DFT results

BaSrMgP2 (#36), (021) surface plane by r2SCAN+rVV10 (remark: may be polar) => surface energy per unit area 0.94 J/m2
Ba2ZnMoO6 (Fm-3m), (210) surface by r2SCAN+rVV10 => surface energy per unit area 1.24 J/m2
ordered MgTe0.25Se0.75 (#160), (11-23) surface plane by r2SCAN+rVV10 => surface energy per unit area 0.68 J/m2
GaTeCl (Pnnm), (010) surface by r2SCAN+rVV10 => surface energy per unit area 0.13 J/m2
Mn2FeTaO6 (R3), (10-17) surface by r2SCAN meta-GGA (remark: perhaps lowered by a distortion) => surface energy per unit area 1.04 J/m2
FeSi4P4 (#1), (101) surface plane, no spin by r2SCAN meta-GGA (remark: may be polar) => surface energy per unit area 1.40 J/m2
Y2Rh3Ga9 (Cmcm), (310) surface by r2SCAN meta-GGA => surface energy per unit area 1.39 J/m2
Fe2Zn (#139), (105) surface plane by r2SCAN+rVV10 => surface energy per unit area 2.28 J/m2
Cd2SnSiAs4 (I-4), (100) surface by r2SCAN+rVV10 => surface energy per unit area 0.85 J/m2
Ni8Ir3 (#12), (112) surface plane by r2SCAN meta-GGA => surface energy per unit area 2.29 J/m2
Pd2Ge (#139), (001) surface plane by r2SCAN meta-GGA => surface energy per unit area 1.23 J/m2
In5Se8 (#216), (311) surface plane by r2SCAN+rVV10 => surface energy per unit area 0.30 J/m2